Simulation summary

DFT (r2SCAN) gives FePt2Cu (No. 123) a total magnetic moment per atom of 0.95 Bohr magnetons per atom.

DFT (r2SCAN) predicts that ilmenite NaBiO3 (R-3) has a total magnetic moment per atom of 0.00 Bohr magnetons per atom.

r²SCAN+rVV10 gives CaSc2O4 (No. 62) a total magnetic moment per atom of 0.00 Bohr magnetons per atom.

DFT (r2SCAN) predicts that scheelite-type YVO4 has a total magnetic moment per atom of 0.00 Bohr magnetons per atom.

DFT (r2SCAN) gives CdBeO2 (No. 122) a total magnetic moment per atom of 0.00 Bohr magnetons per atom.

DFT (PBEsol) gives Gd4MgMnCr2O12 (No. 2) (remark: the magnetic order is undecided) a total magnetic moment per atom of 1.25 Bohr magnetons per atom.

DFT (r2SCAN) predicts that Cr3SnN (P-4m2) (remark: the magnetic order is undecided) has a total magnetic moment per atom of 0.00 Bohr magnetons per atom.

DFT (r2SCAN) predicts that ThMn4C4 (No. 87) has a total magnetic moment per atom of 1.10 Bohr magnetons per atom.

DFT (r2SCAN) predicts that Cs2ZnSn (I41/amd) has a total magnetic moment per atom of 0.00 Bohr magnetons per atom.

DFT (r2SCAN) gives Ti4VMoC3N3 (P63/mmc) a total magnetic moment per atom of 0.00 Bohr magnetons per atom.

r²SCAN+rVV10 gives Fe3Ni3Sb4 (No. 10) (remark: the magnetic order is undecided) a total magnetic moment per atom of 0.79 Bohr magnetons per atom.

r²SCAN+rVV10 gives BiGeS4 (No. 12) a total magnetic moment per atom of 0.00 Bohr magnetons per atom.

DFT (r2SCAN) gives La5Cu4GaAl15 (No. 1) a total magnetic moment per atom of 0.00 Bohr magnetons per atom.

r²SCAN+rVV10 gives SiSe (No. 14) a total magnetic moment per atom of 0.00 Bohr magnetons per atom.

DFT (r2SCAN) predicts that MgMn2CSb (P4/mmm) has a total magnetic moment per atom of 0.00 Bohr magnetons per atom.

DFT (r2SCAN) gives Co3Ni3Cu (R-3m) (remark: the magnetic order is undecided) a total magnetic moment per atom of 0.00 Bohr magnetons per atom.

DFT (r2SCAN) gives SrCaSi2F12 (No. 148) a total magnetic moment per atom of 0.00 Bohr magnetons per atom.

r²SCAN+U+rVV10 predicts that MnNbP2O6 (No. 188) (remark: the magnetic order is undecided) has a total magnetic moment per atom of 0.00 Bohr magnetons per atom.

r²SCAN+U predicts that La7Mo7O30 (No. 148) (remark: the magnetic order is undecided) has a total magnetic moment per atom of 0.07 Bohr magnetons per atom.

DFT (r2SCAN) gives HfNbMn4 (No. 160) a total magnetic moment per atom of 0.77 Bohr magnetons per atom.

DFT (r2SCAN) predicts that Ni2BeSi2 (No. 156) has a total magnetic moment per atom of 0.00 Bohr magnetons per atom.

DFT (r2SCAN) predicts that NaAgCuAuS2 (No. 57) has a total magnetic moment per atom of 0.00 Bohr magnetons per atom.

DFT (r2SCAN) predicts that Zn3AlCrN4 (No. 1) (remark: the magnetic order is undecided) has a total magnetic moment per atom of 0.11 Bohr magnetons per atom.

DFT (r2SCAN) predicts that B2O2S (P-1) has a total magnetic moment per atom of 0.00 Bohr magnetons per atom.

DFT (r2SCAN) gives BaSrIn2Se5 (Pca21) a total magnetic moment per atom of 0.00 Bohr magnetons per atom.

r²SCAN+rVV10 predicts that V2AsSe2 (No. 12) has a total magnetic moment per atom of 0.00 Bohr magnetons per atom.

DFT (r2SCAN) gives Mg3FeInN4 (No. 10) a total magnetic moment per atom of 0.00 Bohr magnetons per atom.

hybrid DFT (HSE06) gives Fe2O(AsO4) (No. 15) a total magnetic moment per atom of 0.00 Bohr magnetons per atom.

DFT (r2SCAN) predicts that Ti3Mn2CuO (No. 44) (remark: the magnetic order is undecided) has a total magnetic moment per atom of 0.25 Bohr magnetons per atom.

DFT (r2SCAN) gives Cu2TaO3 (No. 63) a total magnetic moment per atom of 0.00 Bohr magnetons per atom.

DFT (r2SCAN) predicts that BaMoSe4 (No. 88) has a total magnetic moment per atom of 0.00 Bohr magnetons per atom.

r²SCAN+U predicts that Fe6GeO8 (No. 148) has a total magnetic moment per atom of 0.00 Bohr magnetons per atom.